We ran HSE on NaMnTeO6 [No. 163] and found that its computed energy gap is 0.96 eV.
When WFe2Pt [No. 119] is calculated with r²SCAN, the DOS at the Fermi level is 0.57 per eV per atom.
We ran r2SCAN+rVV10 on C9H10AgNO3 [P21] and found that its main component V_zz of the EFG tensor at Ag is -21.7 ×10²¹ V/m², its η_Q(Ag) is 0.29, its main component V_zz of the EFG tensor at N is -5.78 ×10²¹ V/m², its η_Q(N) is 0.44, its N NQCC (absolute value) is 2.86 MHz and its highest N NQR frequency is 2.46 MHz.
When CsCoF3 [C2/m] is calculated with r2SCAN+U, the C44 is 18.9 GPa, the C55 is 19.3 GPa, the C66 is 21.6 GPa, the C15 is -0.9 GPa, the C25 is 0.4 GPa and the C35 is 0.3 GPa.